Computed values

When the gas-phase dissociative electron attachment e⁻ + Se(NH2)(NHtBu) → Se(NH2)⁻ + NHtBu is calculated with B2GP-PLYP-D3(BJ)//ωB97X-D3(BJ) (remark: not checked against measurements), the thermodynamic threshold energy at 0 K is 0.86 eV.
When tellurium at the coincidence-lattice interface of copper (111) with the (0001) face of β-phase Si3N4 (one solute atom per 0.50 nm², with Si3N4 strained -0.3% and -0.3% to fit a 9:1 surface-cell match at 0° rotation) is calculated with RPBE (remark: the same calculation in r2SCAN missed its lab check; an idealized interface, with no sites tried inside the Si3N4; the conductor would break within itself first; the fracture surfaces are metastable; holds only for this coverage, as the guest rebuilds the face; includes a transfer of charge that parted faces wouldn't have), the free-surface minus interface segregation energy per solute atom (Rice-Wang, negative = embrittling), with the solute on the Si3N4 fracture surface is -0.58 eV.
We ran ωB97M-V/SMD//B3LYP-D4 on the Si–Si bond-breaking reaction between water and SiF3-Si(GeH3)3 (a cluster representing SiGe) under aqueous conditions (associative mechanism, in pure water, 3 extra water molecules treated explicitly) (remark: this method missed its lab check) and found that its ΔG‡ component at 25 °C from the electronic energy in vacuum is 106.1 kJ mol⁻¹, its continuum solvation contribution to the Gibbs energy of activation at 25 °C is -81.0 kJ mol⁻¹, its contribution of the zero-point energy change to the free energy of activation at 25 °C is 3.5 kJ mol⁻¹, its thermal enthalpy correction to ΔG‡ (excluding ZPE) at 25 °C is -2.9 kJ mol⁻¹ and its −TΔS‡ at 25 °C is 52.2 kJ mol⁻¹.
When SiH2Cl2 adsorbed on bare rutile-phase GeO2(110) (not dissociated, surface concentration 0.93E14 cm-2) is calculated with r2SCAN+rVV10 (remark: not checked against measurements; depends on the slab's thickness; at best metastable, as a reacted form is lower in r2SCAN+rVV10), the adsorbate binding energy Eb (more negative = stronger binding) is -0.85 eV.
When the aqueous [Co(HSO4)(H2O)5]²⁺ ion (octahedral, singlet, ligand bound by 1 sulfuryl O, protonated at sulfuryl O; ligand, in any protonation state: sulfate) is calculated with ωB97M-V/SMD//B3LYP-D4 with no outer waters, the IAO partial charge of Co is 1.52 e, the intrinsic atomic orbital charge on the hydrogen sulfate ligand is -0.67 e, the mean q_IAO per H₂O ligand is 0.23 e and the IAO charge on the most positive H is 0.464 e.
When a Zn atom (bonded to 4 O; to 3 O without the defect; 3.68 Å from the defect) at interstitial H (charge -1; as H on metal; nearest metals Ga at 1.7 Å, Zn at 1.7 Å, Ga at 2.6 Å, Zn at 2.9 Å and Zn at 3.3 Å) in a-Ga-Zn-O (cation ratio Ga:Zn = 1:2) is calculated with r²SCAN (remark: not checked against measurements; a learned potential made the glass; usually not the lowest form at this charge; without the cell's charged background, about 0.2 eV higher per unit of positive charge; with the core hole its sign may differ), the initial-state ΔBE(Zn 1s) vs. the Zn mean in the defect-free film is -0.13 eV and the initial-state ΔBE(Zn 1s) vs. the same atom without the defect is -0.55 eV.
When an ordered monolayer of the silanetriol C11H27NO3Si (O-H* + R-Si(OH)3 → O-Si(OH)2R* + H2O, R = 11-aminoundecyl) on hydroxylated α-Al2O3(0001) (15.3 bridging OH/nm²) (3.41 × 10¹⁴ molecules/cm², 2 per cell) is calculated with rev-vdW-DF2 (remark: the silanes aren't cross-linked), the number of gauche torsions along the tails, Ng is 1 per cell, the mean number of surface anchoring bonds is 1 per molecule and the mean molecule–substrate silicon–oxygen bond distance is 1.65 Å.
When the reaction O-As(NMe2)2* + H2O → O-As(NMe2)(OH)* + HNMe2 (co-reactant's ligand exchange; following O-H* + As(NMe2)3 → O-As(NMe2)2* + HNMe2; the grafted As is bonded to one O of the surface) on α-cristobalite SiO2(101) with 4.9 single silanols per nm² (1.63 nm² cell) is calculated with transition-state theory on RPBE//r2SCAN+rVV10 (remark: r2SCAN+rVV10 missed its lab check on barriers), the log10 of the rate constant (s⁻¹) for reaction from the adsorbed state at 300 °C is 0.9 and the log10 of the rate constant (s⁻¹) for reaction from the adsorbed state at 400 °C is 2.7.
When diffusion of hydrogen atoms through the body-centred cubic tungsten lattice is calculated with r²SCAN (remark: this method missed its lab check), the energy of H in the substitutional position above its ground-state configuration there is 2.30 eV and the energy difference between interstitial H and the most stable state of H there is 0.00 eV.
We ran rev-vdW-DF2 on CH3CH2OH* → CH2CH2OH* + H* on Rh(111) at a MeCp precoverage of 1.9 nm⁻² (1.57 nm² surface supercell) (remark: not checked against measurements) and found that its ΔEr (each adsorbed species calculated separately) is 0.01 eV.
We ran LAK on r2SCAN geometries on a Ga atom (bonded to 5 O; 2.48 Å from the defect) at an O vacancy (charge +2; the missing O was bonded to 3 Ga; nearest metals Ga at 2.2 Å, Ga at 2.5 Å, Ga at 2.5 Å, Ga at 3.0 Å and Ga at 3.6 Å) in Ga2O3 in the amorphous state (remark: such values missed their lab check; a learned potential made the glass; the sign means little, as η is near 1) and found that its ⁷¹Ga quadrupole coupling constant (C_Q) is 12.4 MHz.
We ran r2SCAN-D4//ωB97X-D3(BJ) on the gas-phase dissociative electron attachment e⁻ + CoCp(chd) → Co(chd) + Cp⁻ (chd: 1,3-cyclohexadiene) (remark: not checked against measurements; the double hybrid and the other functionals disagree; a ground state's spin is unsure) and found that its thermodynamic threshold energy at 0 K is 2.83 eV.